crystal; space group; case; functional; result
Fe3Sm2Ge5; Ibam; -; GGA-PBE; "lattice constant a 9.748 Å; cell length b 12.24 Å; unit-cell edge length c 5.688 Å"
ThPd2Si2; I4/mmm; +2.4% biaxial strain in the (001) plane; r²SCAN; "lattice constant a 4.320 Å; unit-cell edge length c 9.773 Å; ρ_calc 9.123 g/cm3; nearest-neighbor distance averaged over all atoms 2.599 Å; d_min(Si–first shell) 2.368 Å; maximum first-shell bond length around silicon 2.500 Å"